DFT results

Rh(hfac)(CO)₂* → Rh(hfac)(CO)* + CO* on Rh(211) at 10.1 H per nm² precoverage, 1.78 nm² cell, hfac: hexafluoroacetylacetonate / harmonic transition-state theory on optB88-vdW//rev-vdW-DF2 (remark: the same calculation in rev-vdW-DF2 missed its lab check on clean surfaces' barriers; may be too fast, as any rise to the separated fragments isn't counted) / log10 of the forward rate constant in s⁻¹ at 200 °C: 12.3 / log10 of the forward rate constant in s⁻¹ at 300 °C: 12.4 / log10 of the forward rate constant in s⁻¹ at 400 °C: 12.5 / log10 of the unblocked reaction probability per gas-surface encounter at 300 °C (no blocking by the layer): 0.0
the reaction IrCp(CO)2* → IrCp(CO)* + CO* on Ir(211) precovered with 7.7 CO per nm², 1.82 nm² cell / harmonic transition-state theory on RPBE//rev-vdW-DF2 (remark: an adsorbate's ring lies on the surface, and has nearly left its metal; an adsorbed state may be short-lived; may be too fast, as any rise to the separated fragments isn't counted; the reactant is unbound in this method, so this means little) / log10 of the forward rate constant in s⁻¹ at 200 °C: 12.0 / log10 of the forward rate constant in s⁻¹ at 300 °C: 12.1 / log10 of the forward rate constant in s⁻¹ at 400 °C: 12.2
dissociation of adsorbed HCHO into adsorbed CH₂ and O on F-precovered Ru(0001) (11.8 F atoms per nm²), cell cross-section 1.02 nm^2 / harmonic transition-state theory on rev-vdW-DF2 (remark: this method missed its lab check on clean surfaces' barriers; the barrier may be far too high, as the path may not begin at the reactant's lowest pose) / log10 of the forward rate constant in s⁻¹ at 200 °C: -9.8 / log10 of the forward rate constant in s⁻¹ at 300 °C: -6.0 / log10 of the forward rate constant in s⁻¹ at 400 °C: -3.3 / log10 kb (s⁻¹ per site, unit coverages) at 300 °C: -0.2 / log10 of the unblocked reaction probability per gas-surface encounter at 300 °C (no blocking by the layer): -12.8